Simulation summary

With harmonic transition-state theory on RPBE//rev-vdW-DF2, we obtain for the SiI3OCH(CH3)2* fragmentation step giving CH3CH(CH3)O* + SiI3* on a Ti5Si3(0001) slab with an Si/Ti mixed termination (remark: the program warned about an electronic state; an adsorbate has partly split; it probably has a faster way to split; further bonds break past the saddle) a 200 °C forward rate constant, log10(k/s⁻¹) of 7.8, a 300 °C forward rate constant, log10(k/s⁻¹) of 8.7 and a 400 °C forward rate constant, log10(k/s⁻¹) of 9.4.
With harmonic transition-state theory on optB88-vdW//rev-vdW-DF2, we obtain for the reaction SiCl4* → SiCl3* + Cl* on Si-terminated TaSi2(10-12) precovered with 11.8 Si per nm² (1.53 nm² cell) (remark: the same calculation in rev-vdW-DF2 missed its lab check on clean surfaces' barriers; DFT didn't follow the whole path; may be too fast, as any rise to the separated fragments isn't counted) a 200 °C forward rate constant, log10(k/s⁻¹) of 6.2, a 300 °C forward rate constant, log10(k/s⁻¹) of 7.2, a 400 °C forward rate constant, log10(k/s⁻¹) of 8.0 and a log10 of the reactive sticking probability at 300 °C of -3.5.